tetragonal Pd9TaMg2 (space group P4/mmm), In replacing Mg (In(Mg)), 1 in 8
functional: SCAN+rVV10
remark: doubtful: it includes the strain energy of another functional's geometry
ΔE_sub: -0.04 eV

triclinic Ni5Nb3Sb5 (space group P1), Ti replacing Nb (Ti(Nb)) (site 1 of 2), 1 in 6
functional: r²SCAN+rVV10
ΔE_sub: -0.39 eV

rhombohedral CsCO3 (space group R-3c)
functional: MACE-MPA-0 (machine-learned potential)
remark: doubtful: it relaxed to a cell whose proportions differ from the given one's by over 8%; without LO-TO splitting
highest optical phonon frequency at Γ: 1337 1/cm

tetragonal Cd4Pd2Ni (space group I4/mmm)
functional: PET-OMat-S (machine-learned potential)
Debye temperature (elastic): 202.1 K